Computed values

## IrPtGeSi (space group P21/m)
MS2 results
density of states within about 0.2 eV of the Fermi level: 0.147 states/eV per atom